hexagonal HgO (P3121), neutral H interstitial, 24-atom cell / r²SCAN+D3(BJ) / largest shift of a host atom: 0.246 Å
SnTiS₃Se (P3m1), neutral interstitial Sn (Snᵢ), 24 atoms per supercell / PBE+D3(BJ) / largest shift of a host atom: 0.414 Å
ZnCd₃S₄ (P-43m), neutral interstitial Cd (Cdᵢ), 32 atoms per supercell / r2SCAN meta-GGA / largest shift of a host atom: 0.207 Å
sodium chromium oxide (C2/m), neutral interstitial O (Oᵢ), 32 atoms per supercell / DFT (PBEsol) / largest shift of a host atom: 0.558 Å
Al₄GaAs₅ (Imm2), neutral interstitial Al (Alᵢ), 30 atoms per supercell / DFT (PBEsol) / largest shift of a host atom: 0.374 Å
Zn₅CdO₆ (P3m1), neutral Li in an interstitial position (Liᵢ), 36 atoms per supercell / DFT (PBE) / largest shift of a host atom: 0.171 Å
ZnO (F-43m), neutral O interstitial, 32-atom cell / DFT (PBEsol) / largest shift of a host atom: 0.709 Å
anti-ThCr2Si2-type BiLa₂O₂, neutral H in an interstitial position (Hᵢ), 25 atoms per supercell / DFT (PBEsol) / largest shift of a host atom: 0.262 Å
ZnMg₅O₆ (Cm), neutral Li in an interstitial position (Liᵢ), 36 atoms per supercell / DFT (PBEsol) / largest shift of a host atom: 0.189 Å
Al₄Sb₃As (P-43m), neutral interstitial As (Asᵢ), 32 atoms per supercell / DFT (PBEsol) / largest shift of a host atom: 1.290 Å
body-centered cubic niobium metal, neutral H in an interstitial position (Hᵢ), 32 atoms per supercell / DFT (PBE) / largest shift of a host atom: 0.074 Å
Mg₄S₂SeTe (P3m1), neutral F in an interstitial position (Fᵢ), 32 atoms per supercell / DFT (PBE) / largest shift of a host atom: 0.439 Å
L10 FePt (P4/mmm), neutral H in an interstitial position (Hᵢ), 32 atoms per supercell / DFT (PBEsol) (remark: not the ground state) / largest shift of a host atom: 0.046 Å
Mo₂Hf₂C₃ (R3m), neutral B in an interstitial position (Bᵢ), 28 atoms per supercell / DFT (PBE) / largest shift of a host atom: 0.151 Å
Ga₃InSb₄ (P-4m2), neutral interstitial In (Inᵢ), 32 atoms per supercell / r2SCAN meta-GGA / largest shift of a host atom: 2.609 Å
Ga₂TeSe (P-6m2), neutral interstitial Se (Seᵢ), 32 atoms per supercell / r²SCAN+D3(BJ) / largest shift of a host atom: 0.880 Å
Y₂TeO₆ (R-3), neutral H in an interstitial position (Hᵢ), 36 atoms per supercell / DFT (PBEsol) / largest shift of a host atom: 0.582 Å
ZnZrF6 (Fm-3m), neutral F interstitial, 32-atom cell / DFT (PBE) / largest shift of a host atom: 1.532 Å
VMoS₄ (P-6m2), neutral H in an interstitial position (Hᵢ), 24 atoms per supercell / PBE+D3(BJ) / largest shift of a host atom: 0.209 Å
chalcopyrite copper gallium disulfide, neutral interstitial Cu (Cuᵢ), 32 atoms per supercell / DFT (PBEsol) / largest shift of a host atom: 0.201 Å
ZrHf₃O₈ (Amm2), neutral vacant O site (VO) (site 4 of 6), 24 atoms per supercell / DFT (PBE) / largest shift of a host atom: 0.162 Å
SiCO₄ (P2), neutral vacant O site (VO) (site 2 of 6), 36 atoms per supercell / DFT (PBEsol) / largest shift of a host atom: 0.451 Å
AlGa₃P₂As₂ (R3m), neutral interstitial P (Pᵢ), 32 atoms per supercell / DFT (PBE) / largest shift of a host atom: 0.654 Å
CaSbAsO₆ (P312), neutral Cu in an interstitial position (Cuᵢ), 27 atoms per supercell / DFT (PBEsol) / largest shift of a host atom: 0.180 Å
Hf₃C₂N (Immm), neutral H in an interstitial position (Hᵢ), 30 atoms per supercell / DFT (PBEsol) / largest shift of a host atom: 0.092 Å
molybdenum mononitride (P3m1), neutral O in an interstitial position (Oᵢ), 36 atoms per supercell / DFT (PBEsol) / largest shift of a host atom: 0.620 Å
MgAl2 (P-3m1), neutral Mg interstitial, 24-atom cell / DFT (PBEsol) / largest shift of a host atom: 0.525 Å
KLiBi2O6 (R3), neutral Li interstitial, 30-atom cell / DFT (PBEsol) / largest shift of a host atom: 0.307 Å
Hf₆C₅ (C2/m), neutral H in an interstitial position (Hᵢ), 33 atoms per supercell / r2SCAN meta-GGA / largest shift of a host atom: 0.024 Å
PbCaB₄C₄ (I422), neutral interstitial Ca (Caᵢ), 40 atoms per supercell / DFT (PBE) / largest shift of a host atom: 0.332 Å
ScAlN2 (P3m1), neutral O interstitial, 36-atom cell / DFT (PBEsol) / largest shift of a host atom: 0.634 Å
AlZr₂ (I4/mcm), neutral N in an interstitial position (Nᵢ), 24 atoms per supercell / DFT (PBE) / largest shift of a host atom: 0.113 Å